First-principles data

Formula, Symmetry, Case, Functional, Remark, Result
ordered PbS0.5Se0.5, -, "two-dimensional crystal, +1% in-plane biaxial strain", GGA-PBEsol, -, strain energy E_s 1.764 meV per atom; mean normal membrane stress (tension positive) 0.671 N/m
ordered Sr0.5Ca0.5F2, R-3m, -, GW (G0W0 from PBE), -, calculated band-gap energy 10.26 eV
O12 Sr4 Ti3 Zr1, Pmmm, at 2 gigapascals, rigid-ion Morse (force field), -, atomic volume 12.5 Å^3/atom
ordered Sc0.5Ga0.5N, P-3m1, constrained to the ScInN2 lattice, LDA, -, calculated lowest direct band-gap energy E_dir 0.768 eV
Al1 Ga1 In2 N4, P3m1, uniaxial [0001] strain of -2.4%, GFN1-xTB (tight binding), -, atomic volume 14.7 Å^3/atom
SiSn, P63mc, -, LDA, doubtful: the gap is so narrow that the bands may be crossed or inverted, calculated band-gap energy 0.13 eV
Ge2VSbTe5, P3m1, -, LDA (VWN), -, D(E) averaged from about 0.2 eV below to about 0.2 eV above E_F 0.451 states/eV per atom; electron spin polarization in an energy window around E_F 91.35 %; largest single-site spin moment (m_max) 1.977 μB
orthorhombic VSO5, -, -, r²SCAN, -, largest single-site spin moment (m_max) 1.080 μB
Ga1 In1 Se1 Te1, Fmmm, -, PET-MAD-S 1.6 (machine-learned potential), -, minimum optical phonon frequency ω_min at the Γ point (imaginary modes negative) -34.05 cm⁻¹
Ga1 Lu1 Sn1, Imma, at 1.5 gigapascals, PBEsol+D3(BJ), -, calculated band-gap energy 0.00 eV
Ge2 Si1, Pnnm, -, PET-OMAD-S (machine-learned potential), doubtful: it relaxed to a cell whose proportions differ from the given one's by over 8%, enthalpy of formation 0.24 eV/atom
h-boron nitride, -, uniaxial [11-20] strain of -0.8%, GGA-PBEsol, doubtful, reciprocal of the direction-averaged inverse hole effective mass 0.920 mₑ